DFT results

| formula | system | functional | remark | result |
|---|---|---|---|---|
| Pd substituting for one Cu atom at a depth of 2.1 Å in Cu(111) | - | BEEF-vdW on rescaled rev-vdW-DF2 geometries | the same calculation in rev-vdW-DF2 missed its lab check on pure metals | substitution energy of Pd for Cu relative to bulk Pd and bulk Cu -0.37 eV; solute segregation energy (zero at the corresponding site 4.1 Å deep, negative where this site is more stable) 0.06 eV |
| S_Si in the outermost plane of the mixed Si/Ti-terminated C54-TiSi₂(131) surface | cell edges a₀ < b₀ < c₀ | rev-vdW-DF2 | this method missed its lab check on pure metals | S-for-Si substitutional energy with μ(S) = E(H₂S, gas) − E(H₂, gas) and μ(Si) = E(solid Si) per atom -1.62 eV; solute segregation energy (zero at the corresponding site 4.6 Å deep, negative where this site is more stable) -1.20 eV |